At the MVS level, Zr4Rh4In3Ga (Imm2) shows a density of states within about 0.4 eV of the Fermi level of 0.707 states/eV per atom.
At the r²SCAN level, neutral interstitial Zn (Zn_i) in Ba3Pt4Zn7 (P-1) (28-atom cell) shows a density of states within about 0.4 eV of the Fermi level of 0.406 states/eV per atom.